Computed values

| Crystal | Symmetry | Theory | Largest atomic moment [μB] | Magnetisation [T] | Size of the spin polarisation at Fermi level [%] | Lead of parallel spins over the best other order [meV per magnetic atom] |
|---|---|---|---|---|---|---|
| USi₃ | Pm-3m | r2SCAN | 1.07 | 0.00 | 0.0 | -34 |